{"compound": "MgCdSn2O6", "space_group": "R3", "system": "+1% biaxial strain in the (0001) plane", "method": "PBE", "conduction-band effective mass [m₀]": 0.21}
{"compound": "monoclinic Sc4InAl3N8", "space_group": "C2/m, No. 12", "method": "r²SCAN", "computed E_gap [eV]": 1.45}